{"compound": "RbVO8I2", "space_group": "P-1", "system": "at T = 300 K", "method": "DFT-r2SCAN", "lattice thermal conductivity κL in the a direction [W/(m K)]": 1.2, "lattice thermal conductivity κl in the b direction [W/(m K)]": 0.90, "lattice thermal conductivity along the c axis [W/(m K)]": 0.52}
{"compound": "Ga4Ba", "space_group": "I4/mmm", "method": "DFT-r2SCAN", "mean on-site interatomic force constant (IFC) for Ba [N/m]": 72, "mean on-site interatomic force constant (IFC) for Ga [N/m]": 77}